Simulation summary

Within r2SCAN+rVV10, AgBiMo2O8 in C2/m, no. 12 is found to have an electron effective mass of 1.71 m0.
TiAu4 in I4/m (temperature: 1000) was studied in PET-OMat, by classical dynamics, where its average linear CTE (300–1000 K, MD with a universal MLIP) equals 19.2 10⁻⁶/K.
The (211) surface plane of β-GaNi (spin polarisation off) was studied in DFT-PBEsol, where its surface energy σ equals 1.46 J m⁻².
AsCdInTe in R3m, no. 160 was studied in the study of doping limits (r2SCAN, against HSE06's band edges), where its E_C − E_F at the n-type doping limit equals -0.982 eV.
AlIn2Sb3 in I-4m2, no. 119 was studied in DFT-HSE06, where its calculated minimum direct band gap equals 0.93 eV.
Within DFT-r2SCAN, a dilute Ir solute in Nb7IrGa24 in P4/mmm (remark: with the Ir on Ga) is found to have a dissolution energy of the dopant of -0.53 eV, an E_sol(dopant) at the solubility limit of 0.57 eV and a change in supercell volume induced by a single dopant atom of 1.0 Å^3.
Sr3Pt2Cu in Pnma was studied in DFT-r2SCAN, where its shear elastic modulus equals 22 GPa and its Young's modulus equals 57 GPa.
Within DFT-PBEsol, Lu4S3Si in I4/mmm, no. 139 is found to have a ρ_calc of 8.71 g/cm³, an energy above the lowest-energy combination of other phases of -16 meV atom⁻¹ and a total DOS at the Fermi energy of 0.29 per eV per atom.
Within DFT-r2SCAN, O6Sr3W in P2_1/c, no. 14 is found to have a volume of 14.8 Å³ per atom.
Within DFT-r2SCAN, Cu_i in HfN4Sc3 in Cmmm, no. 65 is found to have a binding energy E_b of one inserted Cu atom of -6.15 eV, a lattice volume expansion due to a single copper interstitial of 14.0 Å^3 and a change in total cell magnetisation on addition of one copper atom of 0.00 Bohr magnetons.
2H-BaNiO3 was studied in r2SCAN+U, where its elongation of the equilibrium crystal shape equals 2.43, its flatness of the equilibrium crystal shape equals 1, its largest {hkl} Wulff area fraction equals 71 %, its area-weighted mean surface energy from the Wulff construction equals 0.89 J m⁻², its 5 nm particle formation energy equals -1.771 eV atom⁻¹ and its sphericity (Wulff construction) equals 0.85.
Within r2SCAN+rVV10, Ca3O7Sn2 in Cmc2_1, no. 36 is found to have a magnetization M of 0.00 Bohr magnetons per atom.